tetragonal Sn5MgSe6 (P4mm) | SCAN (remark: doubtful: it includes the strain energy of another functional's geometry) | energy of formation -0.36 eV/atom
cubic AuInCr4Se8 (F-43m) | DFT-PBEsol | energy of formation -0.43 eV/atom
tetragonal AgCuSn (I4/mmm) | DFT-r2SCAN | energy of formation 0.10 eV/atom
In2Ga2As3Sb (P3m1) | PET-OMat-S (machine-learned potential) | energy of formation -0.18 eV/atom
SbGaSeTe2 (R3m) | DFT (LDA) | energy of formation -0.20 eV/atom
cubic Mg5Mn12Ga12 (I-43m) | DFT-PBE | energy of formation -0.01 eV/atom
rhombohedral NaPb (R-3m) | RPBE | energy of formation -0.07 eV/atom; vs experimental value: NaPb (I41/acd): formation enthalpy -11 kcal/mol (298 K)
orthorhombic Cu2PtNi (Cmmm) | DFT (LDA) (remark: doubtful: it includes the strain energy of another functional's geometry) | energy of formation 0.06 eV/atom
trigonal Pt4IrAl3 (P3m1) | MACE-MPA-0 (machine-learned potential) | energy of formation -0.65 eV/atom
trigonal PdNiAu2Sn4 (P-3m1) | DFT-r2SCAN (remark: doubtful: it includes the strain energy of another functional's geometry) | energy of formation -0.28 eV/atom
orthorhombic TiVSi4 (Amm2) | DFT-PBE (remark: doubtful: it includes the strain energy of another functional's geometry) | energy of formation -0.41 eV/atom
hexagonal TaReS2Te2 (P-6m2) | rev-vdW-DF2 (remark: doubtful: it includes the strain energy of another functional's geometry) | energy of formation -0.46 eV/atom
CeMg2Si2-type BaPd2As2 | DFT-PBE (remark: doubtful: it includes the strain energy of another functional's geometry) | energy of formation -0.75 eV/atom
Zr4GeSi7 (C2) | DFT-PBEsol | energy of formation -0.66 eV/atom
tetragonal Al3NAs2 (I-4m2) | PET-OMat-S (machine-learned potential) | energy of formation -0.51 eV/atom
orthorhombic GaAlNP (Pmm2) | PET-OMAD-S (machine-learned potential) | energy of formation -0.53 eV/atom
monoclinic Sr2ZrRuO6 (C2/m) | DFT-PBEsol | energy of formation -2.65 eV/atom
ScLu2AlO6 (P-6m2) | MACE-MPA-0+D3(BJ) (machine-learned potential) | energy of formation -3.68 eV/atom
TaVSe5 (Pm) | DFT (LDA) | energy of formation -0.35 eV/atom
cubic Cs2DyCuCl6 (Fm-3m) | DFT-PBEsol | energy of formation -1.85 eV/atom
orthorhombic NbTi3O8 (Pmm2) | PW91 (remark: doubtful: it includes the strain energy of another functional's geometry) | energy of formation -3.05 eV/atom
trigonal MgPb3Se2Te2 (P3m1) | PBE+D3 (remark: doubtful: it includes the strain energy of another functional's geometry) | energy of formation -0.47 eV/atom
rhombohedral HfTi3VN5 (R3m) | DFT-PBEsol (remark: doubtful: it includes the strain energy of another functional's geometry) | energy of formation -1.98 eV/atom
rhombohedral ordered Cd0.2Zn0.8S (R3m) | PW91 | energy of formation -0.80 eV/atom
rhombohedral Cs4HfPbCl12 (R-3m) | PET-OMat-S (machine-learned potential) | energy of formation -1.89 eV/atom
Hf2ZrTiSe8 (I-42m) | SevenNet-l3i5+D3(BJ) (machine-learned potential) | energy of formation -1.04 eV/atom
trigonal GeBi2Sb2S7 (P3m1) | DFT (LDA) (remark: doubtful: it includes the strain energy of another functional's geometry) | energy of formation -0.37 eV/atom
hexagonal ordered Nb0.5Ta0.5Te2 (P-6m2) | rev-vdW-DF2 | energy of formation -0.37 eV/atom
rhombohedral Cd2Cu3S3Se2 (R3m) | DFT-PBEsol | energy of formation -0.28 eV/atom
cubic ordered Ba0.5Ca0.5Zr0.5Ti0.5O3 (F-43m) | DFT-PBE | energy of formation -3.12 eV/atom
B2 NiMn | DFT-r2SCAN | energy of formation -0.31 eV/atom
Ac2ZnPb (Fm-3m) | DFT-PBEsol | energy of formation -0.36 eV/atom